First-principles data

When Mo2Rh2Pt (#15) is calculated with r²SCAN, the C_abs/V of a small sphere in water (400–700 nm) is 7.0 μm²/μm³ and the C_abs/V of a small sphere in water (700–1350 nm) is 2.7 μm²/μm³.
We ran r²SCAN on Rb2Pu(BO3)2 (#166) and found that its electron mass m* in the basal (ab) plane is 4.7 m_e and its effective mass of electrons along the crystallographic c axis is 35 m_e.
We ran r²SCAN+rVV10 on SrCuSbTe3 (#11) and found that its C11 is 48.0 GPa, its C12 is 27.6 GPa, its C13 is 29.1 GPa, its C22 is 85.4 GPa, its C23 is 17.7 GPa and its C33 is 66.0 GPa.
We ran HSE on Sr4BiSbN (#63) and found that its computed E_gap is 0.00 eV.
When ScNiRuSn (#216) is calculated with r²SCAN, the cell volume per atom is 15.8 Å³/atom.
When Zn4MnTe5 (#82) is calculated with r²SCAN+rVV10, the bulk/shear modulus ratio is 2.33, the longitudinal sound velocity vL is 3.77 km/s, the S-wave velocity VS is 1.97 km/s, the Debye sound velocity vD is 2.20 km/s, the characteristic Debye temperature Θ is 214 K and the minimum lattice thermal conductivity κ_min is 0.46 W/(m K).
We ran r²SCAN+U on MnNbVO6 (#11) and found that its energy separation to the next valence band of the same spin is 0.00 eV.
When Cs3PbCd2Br9 (#164) is calculated with r²SCAN+rVV10, the electron density-of-states effective mass is 0.26 m_e, the effective density of states for electrons at room temperature is 3.4e+18 cm^-3, the energy of the next conduction band above the lowest one is 1.96 eV, the effective mass of holes is 0.67 m_e, the hole density-of-states effective mass is 1.0 m_e and the 300 K effective density of valence-band states NV is 2.7e+19 cm^-3.
When Cs2V3MoF12 (#166) is calculated with r²SCAN+U, the V 3d projected DOS at the Fermi level (states/eV per V atom) is 0.57, the Mo 4d projected DOS at the Fermi level (states/eV per Mo atom) is 0.001 and the F 2p projected DOS at the Fermi level (states/eV per F atom) is 0.018.
We ran r²SCAN+rVV10 on RbLiMgPo2 (I-4m2) and found that its effective hole mass parallel to the ab plane is 1.7 m_e and its hole eff. mass (c direction) is 0.33 m_e.
When La3Ag2Ga9 (#71) is calculated with r²SCAN, the number of 4s electrons per gallium atom in filled states is 1.1, the occupied Ga 4s band center relative to the Fermi level is -6.62 eV, the number of 4p electrons per gallium atom in filled states is 2.1 and the occupied Ga 4p band center relative to the Fermi level is -3.23 eV.
We ran r²SCAN on ScFe5Al7 (#44) and found that its nearest-neighbour Fe–Al distance is 2.47 Å, its distance between nearest iron atoms is 2.47 Å and its nearest-neighbour Sc–Al distance is 2.84 Å.
We ran r²SCAN+U on Ga2AlCrO6 (#146) and found that its incompressibility is 239 GPa.
We ran r²SCAN on Hf4W2C3P3 (#15) and found that its electric field gradient Vzz at W is 3.02 ×10²¹ V/m² and its ηQ(W) is 0.84.
When Au3SnBi2 (#63) is calculated with r²SCAN+rVV10, the Au 5d projected DOS at the Fermi level (states/eV per Au atom) is 0.097, the Sn 5s projected DOS at the Fermi level (states/eV per Sn atom) is 0.071, the Sn 5p projected DOS at the Fermi level (states/eV per Sn atom) is 0.54, the Bi 6s projected DOS at the Fermi level (states/eV per Bi atom) is 0.025 and the Bi 6p projected DOS at the Fermi level (states/eV per Bi atom) is 0.54.
When Ta2Te3 (#12) is calculated with r²SCAN+rVV10, the resistivity–mean free path product along the worst axis is 99.6 ×10⁻¹⁶ Ω m².
When EuPdIn (#62) is calculated with r²SCAN, the N(EF) is 0.80 per eV per atom.
We ran r²SCAN+rVV10 on C18H32Cl2N12O4Zn (#2) and found that its linear pressure coefficient of Eg is -78.2 meV/GPa, its computed slope of Eg versus the natural logarithm of volume is 0.95 eV, its computed dE_g^dir/d ln V is 0.82 eV and its bulk modulus (K) is 12.1 GPa.
We ran r²SCAN+U on Cs3UCl6 (#14) and found that its site-resolved magnetic moment (U) is 2.72 μ_B.
We ran r²SCAN+rVV10 shifted to the HSE06 gap on C4H32N2O20P4Zn (#2) and found that its threshold energy for direct absorption of 1 per micrometer is 7.81 eV, its computed E_onset − Eg is 0.61 eV, its threshold energy for direct absorption of 10 per micrometer is 8.63 eV, its absorption coefficient at 589 nm from direct transitions is 0.00 per μm and its photovoltaic efficiency limit of a 0.5 μm film from direct optical transitions is 0.0 %.
We ran r²SCAN on Hf4C2Bi (#166) and found that its Hf 5d projected DOS at the Fermi level (states/eV per Hf atom) is 0.65, its C 2p projected DOS at the Fermi level (states/eV per C atom) is 0.12, its Bi 6s projected DOS at the Fermi level (states/eV per Bi atom) is 0.034 and its Bi 6p projected DOS at the Fermi level (states/eV per Bi atom) is 0.30.
We ran r²SCAN on Tl3SrZn2F9 (#164) and found that its electric field gradient Vzz at Sr is -6.82 ×10²¹ V/m², its ηQ(Sr) is 0.00, its Sr NQCC (absolute value) is 50.3 MHz, its maximum strontium nuclear quadrupole resonance (NQR) frequency is 8.38 MHz, its electric field gradient Vzz at Zn is 0.89 ×10²¹ V/m² and its ηQ(Zn) is 0.00.
We ran r²SCAN+U on Co4B6O13 (I-43m) and found that its shear elastic modulus is 93.8 GPa, its Young's modulus E is 243 GPa, its transverse contraction ratio is 0.29, its density ρ is 4.02 g/cm^3, its bulk modulus (K) is 197 GPa and its universal elastic anisotropy (AU) is 0.04.
We ran r²SCAN on NbAuGa (#11) and found that its C11 is 199 GPa, its C12 is 130 GPa, its C13 is 100 GPa, its C22 is 233 GPa, its C23 is 128 GPa and its C33 is 207 GPa.
When Ce5NdN6 (C2/m) is calculated with r²SCAN, the N(EF) is 0.87 per eV per atom.
When Y4ZnGa3 (#44) is calculated with r²SCAN, the Y 4d projected DOS at the Fermi level (states/eV per Y atom) is 0.81, the Zn 3d projected DOS at the Fermi level (states/eV per Zn atom) is 0.015, the Ga 4s projected DOS at the Fermi level (states/eV per Ga atom) is 0.009 and the Ga 4p projected DOS at the Fermi level (states/eV per Ga atom) is 0.31.
When Ti2TaRh5 (#55) is calculated with r²SCAN, the mean imaginary part of the interband dielectric function from 800 to 2500 nm is 47.
We ran r²SCAN+rVV10 on C2H14N2O6P2 (P21/c) and found that its electric field gradient Vzz at C is 3.38 ×10²¹ V/m², its ηQ(C) is 0.40, its electric field gradient Vzz at P is 3.51 ×10²¹ V/m², its ηQ(P) is 0.13, its electric field gradient Vzz at N is 2.88 ×10²¹ V/m² and its ηQ(N) is 0.10.
We ran r²SCAN shifted to the HSE06 gap on Na2Pt(BO3)2 (#148) and found that its refractive index at 589 nm (E ⊥ c) is 2.11 and its index of refraction along c at a wavelength of 589 nm is 1.87.
When FeSnWO6 (C2/c) is calculated with r²SCAN+U, the electron effective mass along a direction 19° from [101] is 1.1 m_e, the electron effective mass along a direction 12° from [10−1] is 2.0 m_e and the me*[010] is 2.3 m_e.
When NaLi2USe4 (#139) is calculated with r²SCAN shifted to the HSE06 gap, the computed E_onset − Eg is 0.19 eV, the threshold energy for direct absorption of 10 per micrometer is 2.22 eV, the absorption coefficient at 589 nm from direct transitions is 2.7 per μm and the photovoltaic efficiency limit of a 0.5 μm film from direct optical transitions is 23.9 %.
We ran r²SCAN on Ag3Au (I4/mmm) and found that its ε2^inter(3 eV) is 2.5 and its ε2^inter(5 eV) is 4.3.